{"formula": "monoclinic hafnia", "case": "W-Ba pair (W_Hf–Ba_Hf), charge +1, spin 1/2, about C1 symmetry, nucleus: Hf with 8 O at 2.02 to 2.88 Å, 2.17 Å from the atom with the most spin", "xc": "hybrid DFT (HSE06)", "remark": "a lower, rearranged state exists; the isotropic part lacks core polarization", "smallest-magnitude principal value of the ¹⁷⁷Hf hyperfine tensor [MHz]": -9.23, "¹⁷⁷Hf principal hyperfine coupling constant (middle by magnitude) [MHz]": -9.59, "principal component of A(¹⁷⁷Hf) with the largest absolute value [MHz]": -11.1}